Task: estimate the optB88-vdW//PBE0-D3(BJ) result for the gas-phase reaction Al(EtCp)Cl2 → AlHCl2 + cyclo[C(CHCH3)CHCHCHCH] (remark: not checked against measurements).
Answer: ΔH_298K of reaction 156.1 kJ/mol

Task: estimate the CCSD(T)//ωB97X-D3(BJ) result for gaseous POCl2 (name: dichlorooxophosphorus) (remark: not checked against measurements).
Answer: IE_v 9.98 eV, IP_ad 8.84 eV, EA (vertical) 2.65 eV, adiabatic electron affinity (EA_a) 3.67 eV and anion vertical electron detachment energy (VEDE) 4.39 eV

Q: What does HSE06 ΔSCF on r2SCAN geometries give for an interstitial hydrogen atom (Hᵢ) in hafnon (hafnium orthosilicate) (charge +1, atom: Si with 4 O at 1.60 to 1.71 Å, 2.2 Å from the defect) (remark: such values missed their lab check; the frozen core may make Si's shifts 10 to 20% too large)?
A: The Si 2p core-electron binding energy shift (ΔCEBE) relative to the pristine lattice is 0.91 eV.

Task: estimate the r2SCAN meta-GGA result for the O atom (of those within 4 Å) whose 1s level changes most at interstitial H (charge -1) in non-crystalline InGaZnO₄ (remark: such values missed their lab check; a learned potential made the glass; some sites aren't minima in HSE06; some sites include a lasting rearrangement of the glass; most sites probably have a lower form).
Answer: mean absolute nuclear quadrupole coupling constant C_Q of oxygen-17 across 63 sites 3.55 MHz, lower end of the range of ¹⁷O C_Q magnitudes across 63 sites 1.09 MHz, maximum magnitude of the ¹⁷O quadrupolar coupling constant C_Q over 63 sites 6.10 MHz, 1σ variation over 63 sites in the unsigned ¹⁷O NMR quadrupolar coupling C_Q 1.34 MHz, unsigned ¹⁷O QCC (C_Q), avg. of the 3 O(2 Ga, 1 Zn) sites 5.25 MHz and unsigned ¹⁷O QCC (C_Q), avg. of the 4 O(1 Ga, 2 Zn) sites 3.75 MHz

Q: What does r2SCAN+rVV10 give for the etch step (*Si)(*SiH)2SiF + HCl(g) → (*SiH)2SiClF + *SiH (HCl breaking the Si-Si back bond) on hydrogen-terminated silicon (110) with one Si-H bond per top-layer atom (cell area 1.25 nm²)?
A: The zero-point energy correction to the barrier relative to the adsorbed reactant is -0.09 eV, the zero-point correction to the barrier measured from the separated reactants is -0.06 eV, the ΔE_ZPE of adsorption into the pre-reaction state is 0.03 eV and the ΔZPE_rxn (separated reactants → product) is 0.05 eV.

Task: estimate the B2GP-PLYP-D3(BJ)//ωB97X-D3(BJ) result for the gas-phase DEA reaction MoBr(CO)₃ + e⁻ → Mo(CO)₃⁻ + Br (remark: not checked against measurements).
Answer: thermodynamic energy threshold E_thr at 0 K 1.66 eV

Task: estimate the r2SCAN+rVV10 result for an orthorhombic (Pca2_1) Hf₀.₅Zr₀.₅O₂(001) ferroelectric capacitor with Ti-terminated TiN(111) electrodes at zero bias (8 cation planes thick, ordered alloy, rock-salt TiN strained to fit the film, abrupt single-domain model, polarization counted from cubic fluorite, polarized from bottom to top, with one O vacancy between cation planes 3 and 4 from the bottom, on a site that is threefold in the bulk, one per 79 Å², neutral cell, planes counted from the interface that the polarization points away from) (remark: not checked against measurements; the film became distorted at an interface).
Answer: DOS at the Fermi level in cation layer 1 0.24 per eV per cation, DOS at the Fermi level in cation layer 2 0.014 per eV per cation, DOS at the Fermi level in cation layer 3 0.0023 per eV per cation, DOS at the Fermi level in cation layer 4 0.00052 per eV per cation, DOS at the Fermi level in cation layer 5 0.0012 per eV per cation and DOS at the Fermi level in cation layer 6 0.015 per eV per cation

Q: What does rev-vdW-DF2//r2SCAN+rVV10 give for AlMe3 adsorbed on GaAs(110), with one OH on each top Ga and one H on each top As (coverage 0.74 per nm², intact) (remark: not checked against measurements; counts from the monomer, though the vapour can be largely dimers; the surface is metastable, as it has a lower form; at best metastable, as a reacted form is lower in r2SCAN+rVV10)?
A: The adsorption energy E_ads (negative = exothermic) is -1.41 eV.